First-principles data

- amorphous gallium zinc oxide with an atomic Ga:Zn ratio of 2:1, Ga atom (bonded to 4 O; 3.60 Å from the defect) at interstitial H (charge +1; as a hydroxyl; nearest metals Ga at 2.3 Å, Zn at 2.6 Å, Zn at 2.6 Å, Ga at 3.1 Å and Zn at 3.1 Å): LAK on r2SCAN geometries (remark: such values missed their lab check; a learned potential made the glass) ⁷¹Ga QCC (C_Q) 21.9 MHz